DFT results

Compound & Space group & Method & Net magnetic moment [μB per atom] \\
\hline
orthorhombic Nb$_{2}$N$_{3}$ & Immm & DFT-r2SCAN & 0.00 \\
Na2Pd3S4 & Fmmm & r2SCAN+rVV10 & 0.00 \\
monoclinic silicon diiodide & P2$_{1}$/m & r2SCAN+rVV10 & 0.00 \\
BaAg5 & P6/mmm & DFT-r2SCAN & 0.00 \\
HfNb2 & I4/mmm & DFT-r2SCAN & 0.00 \\
CoAlCrS4 & P3m1 & r2SCAN+rVV10 & 0.00 \\
La4BC5 & Cmmm & DFT-r2SCAN & 0.00 \\
orthorhombic Na$_{2}$BaNiSi$_{3}$ & Cmcm & r2SCAN+rVV10 & 0.00 \\